HSE06 predicts that a free-standing 2D crystal of In₂TeS (remark: doubtful) has an E_vac − E_VBM of 5.5 eV. PBE gives the (0001) surface plane of K₂O (space group P-3, no. 147) (9.1 Å film) an E_vac − E_VBM of 1.7 eV. PBEsol gives the (100) surface of LaTeF (space group P4/nmm) (6.4 Å film) an E_vac − E_VBM of 4.2 eV. LDA predicts that a free-standing 2D crystal of BiSbSeTe₂ (space group C2/m, no. 12) (1 layer) has an E_vac − E_VBM of 5.4 eV. HSE06 predicts that the (11-20) surface of GaAlPSb (space group P3m1) (4.1 Å film) has an E_vac − E_VBM of 5.9 eV. PBE+D3(BJ) predicts that the (110) surface plane of Sr₂SeS (space group P4/mmm, no. 123) (15.5 Å film) has an E_vac − E_VBM of 4.5 eV. r2SCAN gives the (0001) surface plane of corundum-type Ga₂O₃ (4.5 Å film) an E_vac − E_VBM of 6.3 eV. LDA gives the (0001) surface plane of rhombohedral Sb (3.7 Å film) an E_vac − E_VBM of 5.2 eV. r2SCAN gives the (110) surface plane of CaC₂-I (8.1 Å film) an E_vac − E_VBM of 5.2 eV. optB88-vdW predicts that the (100) surface plane of ZrO₂ (space group P4₂/nmc, no. 137) (7.2 Å film) has an E_vac − E_VBM of 6.3 eV. HSE03 gives the (001) surface plane of rock-salt SnTe (18.9 Å film) (remark: doubtful: the step to a band edge, which was taken from another method's bands, may not hold here) an E_vac − E_VBM of 4.1 eV. PBE gives the (11-20) surface plane of AlScN₂ (space group P3m1, no. 156) (6.7 Å film) an E_vac − E_VBM of 4.2 eV. PBEsol+D3 gives the (110) surface of zinc-blende GaN (space group F-43m) (9.5 Å film) an E_vac − E_VBM of 5.9 eV. In experiments on GaN (P63mc), the ionisation energy is 7.5 eV (p-type; sum of electron affinity and band gap). LDA predicts that a free-standing 2D crystal of PtS₂ (space group P-3m1, no. 164) (2 layers) has an E_vac − E_VBM of 5.7 eV. PBE+U gives the (10-10) surface plane of wurtzite ZnSe (6.9 Å film) an E_vac − E_VBM of 5.9 eV. In the lab, ZnSe (phase not stated) shows an ionisation energy of 6.82 eV (photothreshold). PBE0@PBE gives a free-standing 2D crystal of Ga₂TeSe (space group P-3m1, no. 164) (3 layers) (remark: doubtful) an E_vac − E_VBM of 5.4 eV. LDA gives the (100) surface plane of GeSc₂S₄ (space group I-4m2, no. 119) (5.2 Å film) an E_vac − E_VBM of 5.1 eV. HSE06@PBE predicts that the (001) surface of KF (space group Fm-3m) (15.9 Å film) has an E_vac − E_VBM of 7.8 eV. In experiments on KF (Fm-3m), the ionisation energy is 10.44 eV (photoelectric threshold). PBE+D2 gives a free-standing 2D crystal of GeS₂ (space group P4₂/nmc, no. 137) (4 layers) an E_vac − E_VBM of 5.6 eV. PBE+D3(BJ) gives a free-standing 2D crystal of SnGeSe₄ (space group P2/m, no. 10) (3 layers) an E_vac − E_VBM of 5.5 eV. PBEsol gives the (100) surface plane of Ga₂PAs (space group Pmn2₁, no. 31) (7.9 Å film) an E_vac − E_VBM of 5.2 eV. PBE predicts that the (100) surface of ZnSnO3 (space group C2/m) (6.3 Å film) has an E_vac − E_VBM of 6.2 eV. HSE06@PBE predicts that the (010) surface of monoclinic HfO2 (space group P21/c) (7.8 Å film) has an E_vac − E_VBM of 4.9 eV. PBEsol gives the (100) surface plane of Ga₂In₃As₄Sb (space group Imm2, no. 44) (4.2 Å film) an E_vac − E_VBM of 4.9 eV.